DFT results

crystal  system  method  remark  result
Ag transport along the Σ9 (221) symmetric [1-10]-tilt grain boundary in face-centered cubic Rh  -  RPBE  the same calculation in r2SCAN missed its lab check  [1-10] diffusion activation energy, migration plus any defect formation 1.98 eV; [11-4] diffusion activation energy, migration plus any defect formation 2.25 eV; activation energy in the easiest direction minus the bulk value -1.22 eV; Q<sub>gb</sub>,min − Q<sub>bulk</sub> + E<sub>seg</sub> -1.54 eV
sapphire (aluminum(III) oxide)  substitutional Rh impurity at the Al site, charge +1, spin 1/2, about C1 symmetry, nucleus: Rh with 6 O at 1.94 to 1.98 Å, part of the defect and with the most spin  DD-PBE0 on HSE06 geometries  transition-metal guests' couplings missed their lab check; the orbital term is left out, and may be large  Fermi contact hyperfine coupling of ¹⁰³Rh 47.8 MHz; anisotropic ¹⁰³Rh hyperfine constant b (A∥ = a + 2b) -24.3 MHz